First-principles data

With DFT (r2SCAN), we obtain for CaNiBN (P4/nmm) a net magnetization of 0.00 μB/atom. With DFT (r2SCAN), we obtain for GdMn2B6 (gadolinium manganese boride) (Immm) a net magnetization of 0.00 μB/atom. With DFT (PBEsol), we obtain for NaOsO3 (sodium osmium oxide) (P21/m) (remark: the magnetic order is undecided) a net magnetization of 0.00 μB/atom. Calculations on Li2PbGeI6 (P-1) with DFT (r2SCAN) yield a net magnetization of 0.00 μB/atom. Calculations on BiBO3 (bismuth orthoborate) (R32) with r2SCAN+rVV10 yield a net magnetization of 0.00 μB/atom. With DFT (PBE), we obtain for Eu2OsIr3Si4 (P-4m2) a net magnetization of 0.00 μB/atom. Calculations on intermetallic HfRu2Be3 (P6/mmm) with DFT (PBE) yield a net magnetization of 0.00 μB/atom. With r2SCAN+rVV10, we obtain for Be2Al2S5 (beryllium aluminum sulfide) (C2/c) a net magnetization of 0.00 μB/atom.